Calculated properties

Ga-Zn-O in the amorphous phase (Ga:Zn at. ratio 2:1), O atom (bonded to 2 Ga and 1 Zn; 2.93 Å from the defect) at interstitial H (charge -1; as H on metal; nearest metals Zn at 1.7 Å, Zn at 1.7 Å, Ga at 2.5 Å, Ga at 3.1 Å and Ga at 3.3 Å) / HSE06 on r²SCAN geometries (remark: such values missed their lab check; a learned potential made the glass; usually not the lowest form at this charge; includes a lasting rearrangement of the glass) / ¹⁷O quadrupolar coupling constant C_Q: 5.57 MHz
chlorine-passivated Si(100)-2×1 surface with a single Cl on every dimer atom, F atom (bonded to Si of the surface; 1.4 Å below the adsorbate-free surface's top heavy atom) of reacted SF4 (split into F2S (with no bond to the surface) and 2 × F (on Si)), surface coverage 0.85 nm⁻² / r²SCAN on r²SCAN+rVV10 geometries (remark: other products may be lower) / ground-state Bader charge of F: -0.88 e / q_Bader(F) with the core hole (hole charge included): -0.10 e / gain in QTAIM electron population of the adsorbate due to the core hole (exaggerates the charge transfer): 0.18